DFT results

Cd3MgS3Se (Amm2) by r2SCAN => photon energy at which the absorption coefficient reaches 10 μm⁻¹ 3.245 eV, reflectance at 589 nm 18.66 %, n at 589 nm 2.498, absorption index k at 589 nm 0.219, n at 193 nm 2.144, absorption index k at 193 nm 1.568
CsHgGaF₆ (P312), +3% [11-20]/[1-100] shear strain by HSE06 => calculated band gap 5.2 eV